{"formula": "ordered Y₃Mg₀.₅Zn₀.₅", "sg": "I4/mmm, tetragonal", "xc": "r2SCAN", "reflectance at 450 nm [%]": 52, "reflectance at 550 nm [%]": 46, "reflectance at 633 nm [%]": 52, "reflectance at 650 nm [%]": 52}